Calculated properties

Q: What does transition-state theory on rev-vdW-DF2//r2SCAN+rVV10 give for the reaction C6H6N* + H* → aniline at a full inhibitor layer of aniline (bound by aniline + OH* → C6H6N* + H2O; 2.3 per nm²) on hydroxylated m-ZrO2(-111), bridging OH coverage 4.5 nm⁻² (lateral cell area: 1.33 nm²) (remark: r2SCAN+rVV10 missed its lab check on layers' densities and losses)?
A: The log10 of the site-normalized net reaction rate in s⁻¹ at 150 °C, with competing channels neglected is 1.2, the log10 of the site-normalized net reaction rate in s⁻¹ at 250 °C, with competing channels neglected is 4.4, the log10 of the site-normalized net reaction rate in s⁻¹ at 350 °C, with competing channels neglected is 6.6 and the log10 of the site-normalized net reaction rate in s⁻¹ at 450 °C, with competing channels neglected is 8.1.